{"formula": "MoPd3", "sg": "R-3m", "xc": "r2SCAN", "near-Fermi-level density of states (DOS, window half-width ≈ 0.2 eV) [states/eV per atom]": 0.963, "average Fermi velocity [10⁵ m/s]": 4.132}
{"formula": "Ti₂ZrS₃Se₃", "sg": "P3m1", "case": "2 GPa", "xc": "optPBE-vdW", "near-Fermi-level density of states (DOS, window half-width ≈ 0.2 eV) [states/eV per atom]": 0.234}
{"formula": "Ta₃Mn", "sg": "Cmmm", "case": "fixed W₃Mn cell", "xc": "r2SCAN", "near-Fermi-level density of states (DOS, window half-width ≈ 0.2 eV) [states/eV per atom]": 0.771, "average Fermi velocity [10⁵ m/s]": 4.757}
{"formula": "Ta₄CN₃", "sg": "P2/m", "xc": "HSE06", "near-Fermi-level density of states (DOS, window half-width ≈ 0.2 eV) [states/eV per atom]": 0.250}
{"formula": "Ba₄PtP", "sg": "P2/m", "case": "+0.5% isotropic strain within the (010) plane", "xc": "LDA", "near-Fermi-level density of states (DOS, window half-width ≈ 0.2 eV) [states/eV per atom]": 0.697}
{"formula": "Ca₂HgNBi", "sg": "P4/mmm", "xc": "PBEsol", "near-Fermi-level density of states (DOS, window half-width ≈ 0.2 eV) [states/eV per atom]": 0.300, "G_VRH [GPa]": 33.88, "isotropic Young's modulus in the Voigt–Reuss–Hill (VRH) scheme [GPa]": 86.40, "single-crystal elastic constant C11 [GPa]": 116.2, "single-crystal elastic constant C12 [GPa]": 28.24, "single-crystal elastic constant C13 [GPa]": 47.08}
{"formula": "Ti₅V₃", "sg": "P4/mmm", "xc": "r2SCAN+SOC", "near-Fermi-level density of states (DOS, window half-width ≈ 0.2 eV) [states/eV per atom]": 1.951}
{"formula": "Nb₃Mo", "sg": "Cmcm", "xc": "BLYP", "near-Fermi-level density of states (DOS, window half-width ≈ 0.2 eV) [states/eV per atom]": 1.009}
{"formula": "ScHfIr₂", "sg": "Cmmm", "xc": "r2SCAN+SOC", "near-Fermi-level density of states (DOS, window half-width ≈ 0.2 eV) [states/eV per atom]": 0.421, "average Fermi velocity [10⁵ m/s]": 5.644}
{"formula": "V₃Mo₂", "sg": "R3̄m", "case": "6 GPa", "xc": "SCAN", "near-Fermi-level density of states (DOS, window half-width ≈ 0.2 eV) [states/eV per atom]": 0.774}
{"formula": "ScSnTe", "sg": "P4/nmm", "xc": "TM", "near-Fermi-level density of states (DOS, window half-width ≈ 0.2 eV) [states/eV per atom]": 0.488}
{"formula": "Ti₃In", "sg": "Pmmn", "xc": "HSE06", "near-Fermi-level density of states (DOS, window half-width ≈ 0.2 eV) [states/eV per atom]": 0.542}